Calculations on an F atom (bonded to Xe, and to Hf of the surface) of intact adsorbed XeF2 on pristine (-111) facet of m-HfO2 (surface coverage 0.76 nm⁻²) with r²SCAN+rVV10 (remark: at best metastable, as a reacted form is lower) yield a length of the F–Xe bond of 2.10 angstrom, a d(F–Hf_surf) of 2.24 angstrom and a height above the topmost non-hydrogen atom of the adsorbate-free surface of 0.8 angstrom.